Formula & Symmetry & Case & Functional & Remark & Work function Φ [eV] \\
\hline
hexagonal Al₃Ir & P6₃/mmc & freestanding nanowire (growth direction [0001], diameter 0.98 nm), modeled as a periodic Al₂₈Ir₁₀ cell of 38 atoms & PBEsol on rescaled r²SCAN geometries & this method missed its lab check on elements' work functions; partly reconstructed from the ideal cut; run without spin, though it may be magnetic & 4.41 \\